W (110), bare, reaction MoO2Br2 → MoO2Br2* (between the inhibitors) at a full inhibitor layer of butanethiol (bound by BuSH → C4H9S* + ½ H2; 6.1 per nm²), less one molecule per cell,, 1.48 nm² supercell, gas pressure 10 Pa | transition-state theory on r2SCAN+rVV10 (remark: not checked against measurements; from a constrained structure, not a true saddle; other bonds change too; the adsorbed precursor is ionized, so this holds only at about one per cell; the inhibitors move aside, over an unknown barrier; the reference layer relaxed to a lower form; the top may be a constrained point on the way into the layer; with estimated vibrations) | log10 of the net rate per site in s⁻¹, ignoring competing reactions (250 °C) 2.7 | log10 of the net rate per site in s⁻¹, ignoring competing reactions (400 °C) 1.8 | log10 of the net rate per site in s⁻¹, ignoring competing reactions (550 °C) 1.3
bare TiN(100), reaction C4H3S* + H2 → thiophene + H* at a full inhibitor layer of thiophene (bound by thiophene → C4H3S* + ½ H2; 3.9 per nm²), 1.78 nm² cell | r2SCAN+rVV10 | Bader charge of the reacting S atom at the transition state 0.12 e | Bader charge of the reacting C atom at the transition state -0.50 e
a-HfO2 with an OH site density of 6.7 sites/nm², reaction Hf(NMe2)4 → HfC8H24N4(H)* (in which the surface's O-H bond parts, with what it took from the surface in brackets; Hf(NMe2)4 = tetrakis(dimethylamido)hafnium) at a full inhibitor layer of p-toluidine (bound by toluidine + OH* → C7H8N* + H2O; 4.2 per nm²), 1.19 nm² supercell, gas pressure 10 Pa | transition-state theory on ωB97M-V//r2SCAN+rVV10 (remark: not checked against measurements; a higher saddle may lie on the way; a product has no bond to the surface, and might desorb; one patch of a glass that a learned potential made; other bonds change too; the product can fall back, so it assumes a further step that takes 1 s; with estimated vibrations) | log10 of the net rate per site in s⁻¹, ignoring competing reactions (150 °C) -35.5 | log10 of the net rate per site in s⁻¹, ignoring competing reactions (250 °C) -29.8 | log10 of the net rate per site in s⁻¹, ignoring competing reactions (350 °C) -27.8
bare Ru(0001), reaction MeSO3H → O3SMe* + H* (by O-H scission; MeSO3H = methanesulfonic acid), 1.01 nm² cell | rev-vdW-DF2//r2SCAN+rVV10 (remark: r2SCAN+rVV10 missed its lab check on barriers; a lower, reacted state exists) | activation barrier (from the adsorbed state) 0.08 eV